DFT results

We ran DD-PBE0 on HSE06 geometries on the Zr–Al complex (Zr$_{\mathrm{Hf}}$–Al$_{\mathrm{Hf}}$) in m-HfO$_{2}$ (charge 0, spin 1/2, about C1 symmetry, nucleus: Hf with 7 O at 2.04 to 2.29 Å, 2.29 Å from the atom with the most spin) (remark: a lower, rearranged state exists; the isotropic part lacks core polarization) and found that its isotropic component of the ¹⁷⁷Hf hyperfine tensor is -13.8 MHz and its ¹⁷⁷Hf anisotropic hyperfine parameter b (A∥ = a + 2b) is -0.70 MHz.